Computed values

Crystal	Space group	Case	Theory	Remark	Result
Cs2AgAlCl6	Fm-3m	Ge substituting for Al, 1 in 4	B3LYP	doubtful	net spin moment of the cell 1 μB
hexagonal perovskite Cl3CsMg	-	neutral missing Cs atom, cell size N_atoms = 30	PBEsol+D3	doubtful: the moment doesn't fit the electron count, so bands are partly filled on this k-mesh	net spin moment of the cell 0.739 μB; largest spin moment on one atom 0.060 μB
ordered W0.5Mo0.5PCl	No. 156	neutral missing P atom (next to 3 Mo), cell size N_atoms = 24	PBE	doubtful	net spin moment of the cell 0.226 μB; largest spin moment on one atom 0.076 μB
CGe3Si6	No. 8	neutral H in an interstitial position, cell size N_atoms = 30	PBEsol	doubtful	net spin moment of the cell 0.408 μB; largest spin moment on one atom 0.060 μB
In2GaSbAs2	P3m1	neutral In-on-As antisite (site 3 of 4), 48-atom cell	PBE	doubtful: the moment doesn't fit the electron count, so bands are partly filled on this k-mesh	net spin moment of the cell 1.264 μB; largest spin moment on one atom 0.079 μB
AlCsO2	No. 227	Sn at the Al position, 1 in every 8 substituted	PBEsol+D3	-	net spin moment of the cell 1 μB; largest spin moment on one atom 0.330 μB
Ge7Si5	No. 156	neutral missing Ge atom (site 2 of 7), cell size N_atoms = 48	r2SCAN	doubtful: the moment doesn't fit the electron count, so bands are partly filled on this k-mesh	net spin moment of the cell 0.667 μB; largest spin moment on one atom 0.125 μB
BN	No. 187	C at the N position (site 1 of 2), 12.5% C-doped	rVV10	-	net spin moment of the cell 1 μB; largest spin moment on one atom 0.204 μB
ordered W0.25Mo0.75S1.5Se0.5	No. 156	Sb at the Se position (next to 3 W), 1 in every 6 substituted	PBE+D3(BJ)	doubtful: the moment doesn't fit the electron count, so bands are partly filled on this k-mesh	net spin moment of the cell 0.625 μB; largest spin moment on one atom 0.093 μB
scheelite-type MoO4Sr	-	neutral missing Sr atom, cell size N_atoms = 24	PBE	-	net spin moment of the cell 2 μB; largest spin moment on one atom 0.357 μB
ordered CdS0.4Se0.2Te0.4	No. 8	Cl at the S position (site 2 of 2), 1 in every 6 substituted	r2SCAN	doubtful: the moment doesn't fit the electron count, so bands are partly filled on this k-mesh	net spin moment of the cell 0.559 μB; largest spin moment on one atom 0.029 μB
CdS	No. 160	N at the S position (site 3 of 7), 4.76% N-doped	PBE	doubtful	net spin moment of the cell 0.333 μB; largest spin moment on one atom 0.122 μB
ordered PbBr0.5I1.5	No. 156	neutral missing Pb atom (next to 3 Br and 3 I), cell size N_atoms = 24	PBE+D3(BJ)	doubtful: the moment doesn't fit the electron count, so bands are partly filled on this k-mesh	net spin moment of the cell 1.884 μB; largest spin moment on one atom 0.222 μB
Co2SnV	No. 225	Al at the Sn position, 1 in every 8 substituted	PBE	-	net spin moment of the cell 23 μB; largest spin moment on one atom 1.235 μB
Zr3Sn3N8	R-3m	neutral Zr vacancy (6-fold site), 28-atom cell	LDA	-	net spin moment of the cell 4 μB; largest spin moment on one atom 0.556 μB
ordered LuTa0.5Nb0.5O4	No. 3	N at the O position (site 1 of 4), 1 in every 16 substituted	PBE	-	net spin moment of the cell 1 μB; largest spin moment on one atom 0.471 μB
ordered W0.75Mo0.25Se2	No. 25	neutral Mo on the Se site (site 1 of 4), cell size N_atoms = 24	rev-vdW-DF2	-	net spin moment of the cell 2.001 μB; largest spin moment on one atom 1.447 μB
ordered In0.75Ga0.25P	No. 1	neutral missing In atom (site 2 of 3), cell size N_atoms = 32	HSE06	doubtful	net spin moment of the cell 0.000 μB; largest spin moment on one atom 0.000 μB
ordered In0.25Ga0.75Se	No. 156	Ge at the Ga position (site 2 of 3), 1 in every 12 substituted	PBE+D3(BJ)	doubtful: the moment doesn't fit the electron count, so bands are partly filled on this k-mesh	net spin moment of the cell 0.555 μB; largest spin moment on one atom 0.068 μB
ordered W0.75Mo0.25Se1.5Te0.5	No. 25	Sb at the Te position, 1 in every 4 substituted	HSE06	doubtful	net spin moment of the cell 0.000 μB; largest spin moment on one atom 0.000 μB
ordered Ga2.5Al0.5N2As	No. 156	neutral missing As atom (next to 3 Al and 1 Ga), cell size N_atoms = 36	HSE06	doubtful	net spin moment of the cell 0.008 μB; largest spin moment on one atom 0.001 μB
alpha-N4Si3	-	S at the N position (site 2 of 4), 1 in every 16 substituted	SCAN	-	net spin moment of the cell 1 μB; largest spin moment on one atom 0.044 μB
Mg2O7Zn5	No. 160	neutral missing Zn atom (site 1 of 5), cell size N_atoms = 42	PBE+D3	-	net spin moment of the cell 1.958 μB; largest spin moment on one atom 0.416 μB
N4Zr3	No. 141	neutral missing Zr atom (6-fold site), cell size N_atoms = 28	PBE	-	net spin moment of the cell 1.979 μB; largest spin moment on one atom 0.272 μB